r²SCAN on HSE06 geometries gives Mg on Zn's site next to interstitial O in InGaZnO4 in P2/m (Ga and Zn ordered in rows, charge +1, spin 1/2, about Cs symmetry, nucleus: In with 6 O at 2.08 to 2.24 Å, 2.23 Å from the atom with the most spin, mean of 2 alike) (remark: the isotropic part lacks core polarization) an isotropic ¹¹⁵In hyperfine coupling a of -34.4 MHz and an axial ¹¹⁵In hyperfine coupling b (A∥ = a + 2b) of -1.07 MHz.
r²SCAN on HSE06 geometries gives the (Mg(In) + v(O)) complex in bixbyite indium(III) oxide (charge +2, spin 1/2, on the In site with 6 O at a mean 2.19 Å, about C1 symmetry, nucleus: In with 6 O at 2.17 to 2.19 Å, 3.68 Å from the atom with the most spin) (remark: the isotropic part lacks core polarization) an isotropic ¹¹⁵In hyperfine coupling a of -54.3 MHz and an axial ¹¹⁵In hyperfine coupling b (A∥ = a + 2b) of -1.14 MHz.
r²SCAN on HSE06 geometries gives the (In(Si) + In(Si)) complex in diamond cubic silicon in Fd-3m (charge -1, spin 1/2, about D3d symmetry, nucleus: In with 3 Si at 2.51 Å and 1 In at 2.78 Å, part of the defect and with the most spin, mean of 2 alike) (remark: the isotropic part lacks core polarization; in a test radical the isotropic part was over 25% off the all-electron value) an isotropic ¹¹⁵In hyperfine coupling a of 16.0 MHz and an axial ¹¹⁵In hyperfine coupling b (A∥ = a + 2b) of 134 MHz.
DD-PBE0 on HSE06 geometries gives the P(i) defect in zinc-blende indium phosphide (charge 0, spin 1/2, about Cs symmetry, nucleus: In with 4 P at 2.45 to 2.60 Å, 2.45 Å from the atom with the most spin) (remark: the isotropic part lacks core polarization) an isotropic ¹¹⁵In hyperfine coupling a of -81.9 MHz and an axial ¹¹⁵In hyperfine coupling b (A∥ = a + 2b) of -4.14 MHz.